crystal	symmetry	case	method	result
MgLa₂YO	P4/mmm, no. 123	neutral vacant Mg site, 40 atoms/cell	r2SCAN+SOC	density of states within about 0.4 eV of the Fermi energy 0.843 states/eV per atom
Ir₂Ni₃Cu₃Al₈	P4mm, no. 99	-	optPBE-vdW	density of states within about 0.4 eV of the Fermi energy 0.336 states/eV per atom
In₃Ga₂As₄Sb	Cm, no. 8	-	r2SCAN	a-axis lattice constant 7.360 Å; length of lattice vector b 4.272 Å; c-axis lattice parameter 17.65 Å; D_calc 5.469 g/cc; nearest-neighbor distance averaged over all atoms 2.565 Å; mean bond length at the As site for 4-fold coordination 2.581 Å
CdHg₄Se₂Te₃	R3m, no. 160	(112̄0) slab, 9.0 Å thin film	r2SCAN	surface energy per unit area 0.15 J/m2